DFT results

compound, symmetry, system, method, calculated band gap [eV]
copper molybdate (CuMoO4), #63, -, GW (G0W0@HSE06), 5.1
PtS6V2, #12, uniaxial [010] strain of +2%, HSE06+D3(BJ), 0.0
2H-TaS2, P63/mmc, "+1% biaxial strain in the (0001) plane, other dimensions held", HSE06+D3(BJ), 0.0
C2CuN2Se2, #12, under 2 GPa, DFT (LDA), 0.0
Cu7Pd3, #12, -, HISS, 0.0
CrGeMn, #194, -, PBEsol+DMFT, 0.0
O5Pr2S2Zr2, #139, -, hybrid DFT (HSE06), 3.0
Al7P2AsSb4, R3m, -, GW (G0W0@HSE06), 1.4